DFT results

crystal, space group, system, functional, remark, calculated energy band gap [eV], experimental value
uranium digermanide, No. 65, +1.5% isotropic strain within the (100) plane, SOGGA11, -, 0.00, "unstrained UGe2 (orthorhombic, Cmmm): band gap = 0 eV (a metal, no gap)"
Mn2CoS2O4, No. 8, "+1.6% strain along [010], no Poisson relaxation", rVV10, -, 0.00, -
α-zinc phosphide, No. 137, -3% isotropic strain within the (001) plane, GW (G0W0@r2SCAN), -, 0.75, "unstrained Zn3P2 (tetragonal, P42/nmc): band gap = 1.5 eV (direct)"
manganese molybdate, No. 125, in the CaMoO4 lattice, PBEsol, -, 1.29, -
Cr2TaNbC4, P2/m, -, r2SCAN, -, 0.00, -
Sr2ScTaO6, No. 123, -, mBJ, -, 2.57, -
Ca2CPNIBr, No. 6, -, DD-r2SCANH, -, 4.51, -
C11H7AuIN, No. 2, under 2 GPa pressure, HSE06+D3(BJ), -, 3.17, -
Zr2Nb2Ge3, No. 12, +0.75% isotropic strain within the (001) plane, LDA, -, 0.00, -
Si3NbO8, Cmmm, -, r2SCAN, doubtful: it relaxed to a cell whose proportions differ from the given one's by over 8%, 0.00, -
NaSrLaBr6, No. 143, -, GW (G0W0@HSE06), -, 6.61, -
Ti2NbCo6Ni3, R3m, -, LDA, -, 0.00, -